DFT results

Q: What does optB88-vdW//rev-vdW-DF2 give for O(ads) on Mo(110) with an existing N(CH3)2 coverage of 2.7 nm⁻² (slab cell with a surface area of 1.12 nm²) (remark: the same calculation in rev-vdW-DF2 missed its lab check on clean surfaces)?
A: The formation energy referenced to gas-phase H2O and H2 is -1.96 eV and the ΔΔE_ads vs. clean surface (positive = weaker binding) is -0.05 eV.

Task: estimate the ωB97X-D3(BJ) result for gaseous ZrCp(OH)3⁺ (doublet, cation of: (cyclopentadienyl)trihydroxozirconium).
Answer: smallest zirconium–carbon internuclear separation (central atom to ligand) 2.648 Å, longest Zr–C distance from the central atom to a ligand 2.726 Å, smallest zirconium–oxygen internuclear separation (central atom to ligand) 1.894 Å, longest Zr–O distance from the central atom to a ligand 1.903 Å, smallest angle subtended at Zr by a Cp centroid and O 102 deg and largest cyclopentadienyl–Zr–O angle 114 deg